Calculated properties

DFT (LDA) gives Zn-substituted rocksalt MgO (4 Zn_Mg per 16-f.u. cell) (one quasi-random cell, stress-free) (remark: not checked against measurements) an energy relative to 0.75 rock-salt MgO + 0.25 wurtzite ZnO of 45.3 meV per formula unit.
r²SCAN molecular dynamics predicts that one impact of a neutral 15 eV Ar atom on F-bearing amorphous SiO2, rearranged (incident along the normal, on a line that passes 0.56 Å from F 1.4 Å below the top and 0.92 Å from Si 2.3 Å below the top, slab at 0 K) (remark: not checked against measurements; one trajectory, not a mean; a learned potential made the glass) has a number of the slab's bonds left broken (between the atoms that remain, after relaxing) of 0.00 and a number of new bonds in the slab (between the atoms that remain, after relaxing) of 0.00.
PBEsol ΔSCF on r²SCAN+rVV10 geometries gives a W atom (bonded to 5 Cl, and to 4 Co of the surface) of intact adsorbed WCl5 on adsorbate-free Co(0001) (coverage 1.19 per nm²) (remark: its lab check passed, but had no case like this; its calibration, in a metal, may not carry over; about the mean of a spin-split line; less sure for a transition metal in a compound) a core-level W 4f7/2 binding energy (from the Fermi level, calibrated to one measured line) of 32.18 eV.
rev-vdW-DF2 gives a bilayer of GaSe-type GaInS2 (S-Ga-In-S from the bottom) sliding from AbbA BccB to AbbA CaaC stacking (sites lettered from the bottom, anions in capitals) (remark: not checked against measurements) a lattice constant (fixed at the lone layer's) of 3.734 Å, a change in the electrostatic potential step (vacuum above minus below) of 12.0 mV, a switchable 2D polarization (half the magnitude of the change in the vertical dipole per area) of 0.053 pC/m and a peak interlayer shear stress (out of AbbA BccB stacking) of 336 MPa.